DFT results

r²SCAN+rVV10 predicts that a C atom (bonded to 2 C and O) of intact adsorbed acetylacetone (enol) on bare Ge(100), with buckled dimers (p(2×2)) (coverage 0.78 per nm²) has a minimum bond distance r_min(C–C) of 1.35 angstrom, a maximum C–C bond length of 1.49 angstrom, an internuclear distance of the carbon-oxygen bond of 1.36 angstrom and a vertical offset Δz from the highest non-H atom of the pre-adsorption surface of 2.1 angstrom.